DFT results

* gaseous YCl2(OSiMe3), name: dichloro(trimethylsiloxo)yttrium: ωB97M-V//ωB97X-D3(BJ) weight of Y-centered 5s orbitals in the relaxed anion's excess-electron orbital 47 %, weight of Y-centered 4d orbitals in the relaxed anion's excess-electron orbital 28 %, fraction of the relaxed anion's excess-electron orbital outside the occupied free-atom shells 22 %, rms radius of the anion orbital holding the extra electron after geometry relaxation 2.2 angstrom